formula, space group, theory, shortest center-to-vertex distance in the Ta coordination polyhedron [Å], largest Ta–ligand distance in the first coordination shell [Å]
Ta₂Se₃, P2₁/m, r²SCAN, 2.514, 3.073